Computed values

According to r²SCAN, ScZr4N4 (I4/m) has a ρ(300 K) for 8 nm × 8 nm wire (r2SCAN, SOC-corrected where applicable) of 38.2 uOhm cm, a Drude relaxation time at 300 K (r2SCAN, with any spin-orbit correction) of 8.1 fs, a ρ_ph(77 K) from Ziman's resistivity formula of 2.53 uOhm cm, an unscreened plasma frequency (r2SCAN, spin-orbit corrected where applicable) of 4.17 eV, a d ln ρ_e-ph/dT at T = 300 K (r2SCAN, SOC-corrected where applicable) of 0.450 % per K and a resistivity along the most resistive direction divided by that along the least resistive (r²SCAN, any spin-orbit correction included) of 1.58.
According to r²SCAN+rVV10, LiHfS2 (#160) has a magnetic moment of 0.0 Bohr magnetons per atom.
At the r²SCAN level, the (20-1) surface of Mn3Pd7 (C2/m) shows a γ_surf of 1.8 J m-2.
At the r²SCAN+rVV10 level, Ba2ZnO3 (#71) (non-spin-polarized) shows a heat of formation of -2.4 eV per atom.
At the r²SCAN+U level, Sr3V5O12 (#230) shows an atomic volume of 13 Å³ per atom.
At the r²SCAN+U level, BaNi2(AsO4)2 (#148) shows a mass density of 5.26 g/cm³ and an energy above the convex hull of competing phases of -30 meV/atom.
At the r²SCAN level, Ca2PbO4 (Pbam) shows a heat of formation of -2.4 eV per atom.
According to isotropic Eliashberg theory in r²SCAN, Ba2LaO3 (Immm) has a T_c (isotropic Migdal–Eliashberg) of 0.6 K.
According to r²SCAN+DMFT at 600 K with no U on the anions, Ti4PN3 (#194) has a ratio of DMFT to DFT optical spectral weight up to 0.5 eV of 99 %, a light transmittance τ_v (metal film, thickness 10 nm, DMFT) of 36 %, a solar absorptance α_s of a planar surface (DMFT) of 35.1 %, an optical absorption coefficient α at λ = 5000 nm (DMFT) of 28.9 per μm, a DMFT reflectance at 5000 nm of 85 % and an E_g from paramagnetic DMFT optics of 0.0 eV.
At the HSE level, grossite (CaAl4O7) shows a magnetic moment of 0.0 Bohr magnetons per atom.
At the r²SCAN level, Sb3Te2 (#164) shows a mass density of 6.19 g/cm³, an energy above the convex hull of competing phases of 6 meV/atom, a cohesive energy of 2.51 eV per atom and a Fermi-level density of states of 0.03 per eV per atom.
At the r²SCAN level, La2Ni4AlSi3 (#115) shows a proportion of the positive part of the thermal expansion coefficient α at 300 K cancelled by phonons with Grüneisen parameter γ < 0, from the r2SCAN functional of 0.00 % and a fully quasi-harmonic mean linear thermal expansivity at T = 300 K computed with r2SCAN of 11.4 ppm/K.